Simulation summary

Cu4Se5S (Pmmn) by r2SCAN meta-GGA => shear modulus 15 GPa, Young's modulus 42 GPa
ordered Ba<sub>2.5</sub>Sr<sub>0.5</sub>TeO<sub>6</sub> (#88) by r²SCAN+rVV10 => shear modulus 43 GPa, Young's modulus 113 GPa